* rhombohedral Ca1 Ge1 O8 Te2 (#166): r2SCAN N(E) within ~0.4 eV of EF 0.215 states/eV per atom
* monoclinic Co3 Fe1 Mn1 Ni2 Pd1 (#12): PBEsol N(E) within ~0.4 eV of EF 1.175 states/eV per atom, spin polarisation near the Fermi level -18.76 %, frequency of the highest optical mode at Γ in the computed cell 319.6 cm-1, maximum atom-resolved spin moment 2.961 μ_B, energy per atom referenced to the P-1 atomic arrangement 1.839 meV per atom
* monoclinic C2H4Sb4 (#14), +2% equibiaxial strain in (010): r²SCAN+D3(BJ) N(E) within ~0.4 eV of EF 0.145 states/eV per atom, E(ε) − E(0) 2.439 meV per atom, mean in-plane stress (negative in compression) 1.068 GPa
* orthorhombic arsenic dioxide (AsO2) (#53), at 4.5 gigapascals: r²SCAN+D4 N(E) within ~0.4 eV of EF 0.017 states/eV per atom
* monoclinic Ni6 Pd1 Pt1 Si4 (#6): r²SCAN+rVV10 N(E) within ~0.4 eV of EF 0.337 states/eV per atom
* trigonal Hf3 S5 Te3 Zr1 (#156): r²SCAN+D3(BJ) N(E) within ~0.4 eV of EF 0.222 states/eV per atom
* 4Hb-tantalum(IV) sulfide: rMGGAC N(E) within ~0.4 eV of EF 0.504 states/eV per atom
* tetragonal Ni7 Pd5 Sc2 Ti2 (#121), +3% equibiaxial strain in (001): r2SCAN N(E) within ~0.4 eV of EF 0.727 states/eV per atom, E(ε) − E(0) 15.06 meV per atom, mean in-plane stress (negative in compression) 5.887 GPa